DFT results

PBEsol on HSE06 geometries run on aluminum nitride, substitutional Ni on the Al site, charge -1, spin 1, about Cs symmetry, nucleus: Al with 4 N at 1.84 to 1.91 Å, 3.09 Å from the atom with the most spin, mean of 2 alike (remark: the isotropic part lacks core polarization) finished: ²⁷Al isotropic hyperfine coupling constant = 6.81 MHz, ²⁷Al dipolar hyperfine coupling b (A_∥ = a_iso + 2b) = 0.75 MHz
DFT-HSE06 run on α-aluminum oxide [R-3c, #167], complex formed by substitutional F on the O site and substitutional La on the Al site, charge 0, spin 1/2, about C1 symmetry, nucleus: Al with 5 O at 1.78 to 2.07 Å, 2.79 Å from the atom with the most spin (remark: this charge is never the stable one; the isotropic part lacks core polarization) finished: ²⁷Al isotropic hyperfine coupling constant = 61.6 MHz, ²⁷Al dipolar hyperfine coupling b (A_∥ = a_iso + 2b) = 4.97 MHz